Computed values

## hexagonal GaN (gallium nitride) in P63mc, wurtzite, uniaxial strain perpendicular to the (11-20) plane, in-plane lattice parameters fixed
RPBE results
remark: not checked against measurements
ideal strength in uniaxial strain (first peak of the true stress): 32.5 GPa
engineering tensile strain at the peak stress: 24 %

## cubic Mo in Im-3m, under uniaxial strain perpendicular to (110), in-plane lattice parameters fixed
RPBE results
remark: not checked against measurements; in r2SCAN an instability sets in before the peak
ideal strength in uniaxial strain (first peak of the true stress): 41.1 GPa
engineering tensile strain at the peak stress: 27 %

## cubic InP (indium phosphide) in F-43m, under uniaxial strain perpendicular to (110), in-plane lattice parameters fixed
RPBE results
remark: not checked against measurements
ideal strength in uniaxial strain (first peak of the true stress): 10.5 GPa
engineering tensile strain at the peak stress: 24 %

## cubic Si in Fd-3m, under uniaxial strain perpendicular to (110), in-plane lattice parameters fixed
DFT-PBEsol results
remark: not checked against measurements
ideal strength in uniaxial strain (first peak of the true stress): 22.0 GPa
engineering tensile strain at the peak stress: 27 %

## monoclinic HfO2 (hafnium oxide) in P21/c, monoclinic baddeleyite phase, a < b < c, β = 100°, strained along the (001) normal, all other strain components zero
HSE06 on r2SCAN geometries results
remark: not checked against measurements
ideal strength in uniaxial strain (estimated at r2SCAN's peak strain): 16.7 GPa

## rhombohedral LiNbO3 (lithium niobium oxide) in R3c, LiNbO3 structure, strained along the (0001) normal, in-plane lattice vectors fixed
RPBE results
remark: not checked against measurements; in r2SCAN an instability sets in before the peak
ideal strength in uniaxial strain (first peak of the true stress): 16.7 GPa
engineering tensile strain at the peak stress: 13.5 %

## Ta in Im-3m, in uniaxial strain normal to (110), lateral lattice held
DFT (r2SCAN) results
remark: not checked against measurements; in r2SCAN an instability sets in before the peak
ideal strength in uniaxial strain (first peak of the true stress): 36.4 GPa
engineering tensile strain at the peak stress: 33 %
ratio of the ideal strength to the longitudinal modulus: 0.124

## hexagonal Ru in P63/mmc, under uniaxial strain perpendicular to (10-10), in-plane lattice parameters fixed
DFT-PBEsol results
remark: not checked against measurements; in r2SCAN an instability sets in before the peak
ideal strength in uniaxial strain (first peak of the true stress): 51.9 GPa
engineering tensile strain at the peak stress: 21 %